Computed values

## SiH₃SiH₂SiH₂* → SiH₂SiH₂* + SiH₃* on the Si-terminated C49-TiSi₂(021) surface (a < c < b)
optB88-vdW//rev-vdW-DF2 results
remark: not checked against measurements
ΔE of reaction with adsorbates at infinite separation: -1.28 eV

## H₂* + Cl* → HCl* + H* on Cu(111)
optB88-vdW//rev-vdW-DF2 results
remark: not checked against measurements
ΔE of reaction with adsorbates at infinite separation: 0.81 eV

## surface step CH₂C(O)O* + O* → CHC(O)O* + OH* on the (110) face of molybdenum
optB88-vdW//rev-vdW-DF2 results
remark: not checked against measurements
ΔE of reaction with adsorbates at infinite separation: 1.20 eV

## clean (0001) facet of Ru, reaction Ru(chd)(CO)3 → C9H7O3Ru* + H* (by C-H scission; Ru(chd)(CO)3 = tricarbonyl(1,3-cyclohexadiene)ruthenium) at a full inhibitor layer of butylphosphonic acid (bound by BuPO3H2 → PC4H10O3* + ½ H2; 5.7 per nm²), less one molecule per cell,, 1.57 nm² of surface per supercell
optB88-vdW//r2SCAN+rVV10 results
remark: not checked against measurements; the reference layer relaxed to a lower form
reaction energy to the adsorbed products, relative to the separated reactants: 1.79 eV

## H-covered Si(111) with one adatom bound to each topmost Si, etch step (*Si)Si(OH)3 + H2O(g) + NH3(g) → *SiH + NH3(g) + Si(OH)4(g) (H2O breaking the last Si-Si back bond, with NH3 as the proton's relay; once the site has reacted with 2 H2O), simulation box with 1.15 nm² in-plane area
HSE06-D3(BJ)//r2SCAN+rVV10 with a CCSD(T) cluster correction results
remark: not checked against measurements; may include the relief of strain in an etched pit
overall reaction energy (isolated reactants to isolated products): -1.44 eV
E(adsorbed products) − E(separated reactants): -2.05 eV
energy required to desorb both gaseous products: 0.60 eV

## the reaction CH3CHCH2* → CH3CHCH* + H* on N-terminated ε-TaN(10-11)
RPBE//rev-vdW-DF2 results
remark: not checked against measurements
ΔE of reaction with adsorbates at infinite separation: -0.37 eV

## the reaction N2H4* → NH2NH* + H* on Rh(111) precovered with 1.3 acac per nm², 1.57 nm² cell, acac: acetylacetonate
RPBE//rev-vdW-DF2 results
remark: not checked against measurements
ΔE of reaction with adsorbates at infinite separation: -0.14 eV

## the reaction Si(CH3)2(OH)* → Si(CH3)(OH)* + CH3* on W(110)
RPBE//rev-vdW-DF2 results
remark: not checked against measurements
ΔE of reaction with adsorbates at infinite separation: -0.33 eV

## methylated a-SiO₂ representing SiOCH, with surface densities of 2.8 nm⁻² for Si-CH₃ and 1.4 nm⁻² for OH, reaction O-H* + Ru(cymene)(chd) → O-Ru(chd)(cymene·H)* (Ru(cymene)(chd) = (1,3-cyclohexadiene)(p-cymene)ruthenium), 1.45 nm² of surface per supercell
optB88-vdW//r2SCAN+rVV10 results
remark: not checked against measurements; one patch of a glass that a learned potential made; the slab may have a lower form
reaction energy to the adsorbed products, relative to the separated reactants: -0.56 eV

## TiN(100) (clean surface), reaction HfCl4 → HfCl4* (between the inhibitors) at a full inhibitor layer of acetylacetone (enol) (bound by Hacac → C5H7O2* + ½ H2; 3.4 per nm²), less one molecule per cell,, 1.78 nm² of surface per supercell
optB88-vdW//r2SCAN+rVV10 results
remark: not checked against measurements
reaction energy to the adsorbed products, relative to the separated reactants: -2.00 eV

## the reaction MoO(NH3)Cl4* → MoO(NH3)Cl3* + Cl* on Mo/N-terminated β-Mo2N(001)
RPBE//rev-vdW-DF2 results
remark: this method puts whole depositions too far uphill
ΔE of reaction with adsorbates at infinite separation: -2.26 eV

## reaction Ir(EtCp)(CO)2* → Ir(cyclo[C(CHCH3)CHCHCHCH])(CO)2* + H* on Ir(111)
RPBE//rev-vdW-DF2 results
remark: this method puts whole depositions too far uphill
ΔE of reaction with adsorbates at infinite separation: -0.44 eV